Simulation summary

## NH2 adsorbed on Ru(0001) precovered with 1.3 hfac per nm², 1.59 nm² cell, hfac: hexafluoroacetylacetonate
rev-vdW-DF2 results
remark: this method missed its lab check on clean surfaces; the clean surface's cell may differ in width
E_ads − E_ads(clean surface), positive if weaker: -0.05 eV